Calculated properties

Crystal, Symmetry, Method, Density of states within about 0.4 eV of the Fermi level [states/eV per atom]
Ge13C, I-4m2, LDA, 0.091